* the Si vacancy on Sc/Si-terminated CrB-type ScSi(010), ideal cut, lowest-energy termination: r2SCAN (remark: not checked against measurements; uses lower magnetic states in which it wasn't relaxed) hop-rate prefactor along [001] (Vineyard, harmonic approximation) 270 THz, ν_imag at the saddle point (magnitude), along [001] 4.4 THz
* Y adatom on Al-terminated D019 Al3Y(10-11), ideal cut, lowest-energy termination: r2SCAN (remark: not checked against measurements; its lowest form is Y on Al's site plus Al adatom; a lower path may exist; uses lower magnetic states in which it wasn't relaxed; this ideal face wouldn't be stable in equilibrium) harmonic TST attempt frequency for the hop across [010] 11 THz, imaginary frequency at the top of the migration barrier across [010], given as a positive number 1.0 THz
* homoepitaxial Cu adatom on fcc Cu(210), ideal cut: r2SCAN (remark: not checked against measurements; this ideal face wouldn't be stable in equilibrium) hop-rate prefactor along [001] (Vineyard, harmonic approximation) 32 THz, ν_imag at the saddle point (magnitude), along [001] 1.2 THz
* Zr adatom on the Si/Zr-terminated (111) surface of CrB-type ZrSi, ideal cut, lowest-energy termination: r2SCAN (remark: not checked against measurements; uses lower magnetic states in which it wasn't relaxed; the path runs obliquely to this direction) hop-rate prefactor along [1-10] (Vineyard, harmonic approximation) 33 THz, ν_imag at the saddle point (magnitude), along [1-10] 1.8 THz
* the Si vacancy on Ni/Si-terminated fluorite NiSi2(331), ideal cut, lowest-energy termination: r2SCAN (remark: not checked against measurements; this ideal face wouldn't be stable in equilibrium) hop-rate prefactor along [-110] (Vineyard, harmonic approximation) 32 THz, ν_imag at the saddle point (magnitude), along [-110] 2.4 THz
* adatom in the W/bcc-W(310) system, ideal cut: r2SCAN (remark: not checked against measurements) hop-rate prefactor along [001] (Vineyard, harmonic approximation) 3.1 THz, ν_imag at the saddle point (magnitude), along [001] 1.5 THz
* the Pd adatom on Pd-terminated Fe2P-type Pd2Si(11-20), ideal cut, lowest-energy termination: r2SCAN (remark: not checked against measurements; the vibrations may not be converged with the k-points; this ideal face wouldn't be stable in equilibrium; the crystal distorts easily, so it may depend on the cell; may be far off, as the crystal is nearly unstable; an unusually small prefactor, for which the harmonic approximation is untested) hop-rate prefactor along [001] (Vineyard, harmonic approximation) 0.011 THz
* surface V_Al on Ru2Al3(112) (Os2Al3 prototype, Al/Ru termination), ideal cut, lowest-energy termination: r2SCAN (remark: not checked against measurements; this ideal face wouldn't be stable in equilibrium; uses lower magnetic states in which it wasn't relaxed) hop-rate prefactor along [-110] (Vineyard, harmonic approximation) 53 THz, ν_imag at the saddle point (magnitude), along [-110] 2.7 THz